vdW-DF2 predicts that YCu2Sn [#225] has a density of states within about 0.2 eV of the Fermi level of 0.354 states/eV per atom and a mean Fermi velocity of 8.180 10⁵ m/s. r²SCAN predicts that CuZnSn2O6 [R3] (remark: doubtful: the cell's symmetry or starting geometry may have kept it from a lower structure) has a density of states within about 0.2 eV of the Fermi level of 0.423 states/eV per atom and a spin polarisation near the Fermi level of -100 %. HSE06 predicts that VPtGa [#194] (remark: not the ground state; doubtful) has a density of states within about 0.2 eV of the Fermi level of 0.638 states/eV per atom, a shear modulus (Hill average) of 49.84 GPa, a Young's modulus (Hill average) of 137.9 GPa, an elastic constant C11 of 363.3 GPa, an elastic constant C12 of 185.6 GPa and an elastic constant C13 of 119.5 GPa. PBEsol gives Ta2VSi2Ge [Cmmm] a density of states within about 0.2 eV of the Fermi level of 0.533 states/eV per atom, a Drude plasma energy (mean over directions) of 6.118 eV and a resistivity times mean free path, ρλ (mean over directions) of 8.782 10⁻¹⁶ Ω m². MS-B86bl predicts that Au2AgZn [#123] (at p = 4 GPa) has a density of states within about 0.2 eV of the Fermi level of 0.265 states/eV per atom and a mean Fermi velocity of 11.97 10⁵ m/s. PBEsol predicts that InTl2 [I4/mmm] has a density of states within about 0.2 eV of the Fermi level of 0.444 states/eV per atom and a mean Fermi velocity of 9.641 10⁵ m/s. r²SCAN predicts that Y2InN [#166] has a density of states within about 0.2 eV of the Fermi level of 0.499 states/eV per atom, a mean Fermi velocity of 4.901 10⁵ m/s, a Drude plasma energy (mean over directions) of 4.132 eV, a Drude plasma energy (in the basal plane) of 4.619 eV, a Drude plasma energy (along c) of 2.923 eV and a resistivity times mean free path, ρλ (mean over directions) of 15.60 10⁻¹⁶ Ω m². HSE12s predicts that Mg2Ga [P4/nmm] has a density of states within about 0.2 eV of the Fermi level of 0.322 states/eV per atom. PBEsol predicts that AlNiCu [#74] has a density of states within about 0.2 eV of the Fermi level of 0.495 states/eV per atom, a shear modulus (Hill average) of 68.81 GPa, a Young's modulus (Hill average) of 181.1 GPa, a resistivity times mean free path, ρλ (mean over directions) of 11.59 10⁻¹⁶ Ω m², a Poisson's ratio (Hill average) of 0.316 and a longitudinal speed of sound in a polycrystal of 6.153 km/s. HSE06 gives gamma-titanium monoaluminide [#123] a density of states within about 0.2 eV of the Fermi level of 0.553 states/eV per atom and a mean Fermi velocity of 5.457 10⁵ m/s. LAK gives GaAl3N3As [#156] (under biaxial strain of -2.4% in the (0001) plane, other dimensions fixed) a density of states within about 0.2 eV of the Fermi level of 0.136 states/eV per atom. LDA predicts that TiTeH2 [#166] (at the lattice parameters of HfTeH2) has a density of states within about 0.2 eV of the Fermi level of 0.199 states/eV per atom. r2SCAN+SOC predicts that TiGaSi [Cmcm] has a density of states within about 0.2 eV of the Fermi level of 0.488 states/eV per atom. MS2 gives CuO (copper monoxide) [#216] (+1.2% [110] uniaxial strain) a density of states within about 0.2 eV of the Fermi level of 1.149 states/eV per atom and a mean Fermi velocity of 2.864 10⁵ m/s. r²SCAN gives TiTe2 [P63mc] (+1.5% biaxial strain in the (0001) plane) a density of states within about 0.2 eV of the Fermi level of 0.443 states/eV per atom. r²SCAN gives PbGe5 [Imm2] a density of states within about 0.2 eV of the Fermi level of 0.052 states/eV per atom. r²SCAN gives MgPd2Cu [#225] a density of states within about 0.2 eV of the Fermi level of 0.172 states/eV per atom and a mean Fermi velocity of 10.09 10⁵ m/s. r²SCAN predicts that Fe5Ni3 [#155] has a density of states within about 0.2 eV of the Fermi level of 0.692 states/eV per atom, a spin polarisation near the Fermi level of -61.33 % and a largest spin moment on one atom of 2.992 μB. WC predicts that L12 CrPd3 (remark: not the ground state) has a density of states within about 0.2 eV of the Fermi level of 1.356 states/eV per atom, a mean Fermi velocity of 2.574 10⁵ m/s, a spin polarisation near the Fermi level of 54.94 % and a largest spin moment on one atom of 2.602 μB. HSE12 gives IrNi [#221] (at the lattice parameters of IrAl) a density of states within about 0.2 eV of the Fermi level of 0.438 states/eV per atom, a spin polarisation near the Fermi level of -65.62 % and a largest spin moment on one atom of 1.410 μB. PBEsol+SOC predicts that TiPdAl [#194] has a density of states within about 0.2 eV of the Fermi level of 0.745 states/eV per atom. r²SCAN predicts that SrSbAs [#63] (at the lattice parameters of SrBiAs) (remark: doubtful) has a density of states within about 0.2 eV of the Fermi level of 0.292 states/eV per atom. r²SCAN predicts that NbRh2Zn [#123] has a density of states within about 0.2 eV of the Fermi level of 0.761 states/eV per atom, a mean Fermi velocity of 4.949 10⁵ m/s, a Drude plasma energy (mean over directions) of 6.465 eV, a Drude plasma energy (in the basal plane) of 6.392 eV, a Drude plasma energy (along c) of 6.609 eV and a resistivity times mean free path, ρλ (mean over directions) of 6.764 10⁻¹⁶ Ω m². PBEsol gives Mo4ZnC2P [#187] a density of states within about 0.2 eV of the Fermi level of 0.465 states/eV per atom, a shear modulus (Hill average) of 110.7 GPa, a Young's modulus (Hill average) of 282.8 GPa, an elastic constant C11 of 346.3 GPa, an elastic constant C12 of 89.67 GPa and an elastic constant C13 of 181.0 GPa.